Calculated properties

[DFT (r2SCAN)] MgMnAu4Zn2 in P4/mmm: E_f = -0.36 eV per atom
[rMS-RPBEl] tetragonal Zr8Cu2GaPd in P422 (remark: doubtful: it includes the strain energy of another functional's geometry): E_f = -0.31 eV per atom
[DFT (r2SCAN)] trigonal MgHg5Te6 in P3m1: E_f = -0.33 eV per atom
[DFT (r2SCAN)] Ca3V2O7 in I4/mmm: E_f = -3.07 eV per atom
[DFT (r2SCAN)] orthorhombic LaRuC2 in Amm2: E_f = -0.32 eV per atom
[DFT-PBEsol] orthorhombic ScTa3B4 in Pmm2: E_f = -0.75 eV per atom
[DFT (LDA)] monoclinic Na2YAsO4 in P2/m (remark: doubtful: it includes the strain energy of another functional's geometry): E_f = -2.25 eV per atom
[DFT-PBEsol] monoclinic Nb2NiSb in P21/m: E_f = -0.20 eV per atom
[DFT (r2SCAN)] rhombohedral Mg2Cu3Si in R-3m: E_f = -0.22 eV per atom
[hybrid DFT (HSE06)] orthorhombic Ru2NiSn3 in Cmmm: E_f = -0.22 eV per atom
[DFT (LDA)] trigonal MgHfF6 in P-31c (remark: doubtful: it includes the strain energy of another functional's geometry): E_f = -3.96 eV per atom
[MACE-MPA-0 (machine-learned potential)] rhombohedral GaAl3P3Sb in R3m: E_f = -0.42 eV per atom